Calculated properties

CrMnB8 (C2/m) | MACE-MPA-0 (machine-learned potential) | E_form: -0.31 eV atom⁻¹
InAlO3(10-10) slab (P63/mmc), 8.5 Å film | DFT (PBEsol) | CBM depth below vacuum: 4.37 eV